one Mo adatom on H-terminated Ru(0001) with H in every fcc hollow; RPBE (remark: the same calculation in r2SCAN+rVV10 missed its lab check on metal adatoms; the adatom is metastable, as it's lower once it enters or rearranges the surface); E_ads (vs. isolated atom, negative = bound) -2.555 eV
Rh in Fm-3m, Co on Rh's site next to a vacancy of Rh, in the lowest form on its migration path; PBEsol; site-projected magnetic moment at the solute, μ_solute 1.6 μ_B; defect-induced magnetic moment change ΔM 2.0 μ_B
Pca2_1 HfO2 (101) slab in vacuum (8 cation layers), polar axis c, with 1 × (O replaced by N on the positive face and O replaced by F on the negative face) per 36 Å² cell; PBEsol on r2SCAN+rVV10 geometries (remark: not checked against measurements); γ_surf (mean of both faces, relative to the crystal and free HF and NH3 and H2O at 0 K) 1.85 J/m²; energy relative to the bulk monoclinic (P21/c) phase and free HF and NH3 and H2O at 0 K 585.8 meV per cation; E(parent bulk) − E(monoclinic P21/c bulk) 60.0 meV per cation; energy change from the bare film (per pair of charges put on the faces, taking up HF and NH3 and giving off H2O, negative if favorable) -0.537 eV; vacuum level (VL) offset of the +P face with respect to the −P face -0.71 eV
Al(CH3)2(ads) + Ti(CH3)Cl3(ads) → Al(CH3)2Cl(ads) + Ti(CH3)Cl2(ads) on Al-terminated γ-TiAl(110); rev-vdW-DF2 (remark: this method missed its lab check; only an estimate, as no saddle converged); activation energy Ea (reference: reactants adsorbed separately) 0.42 eV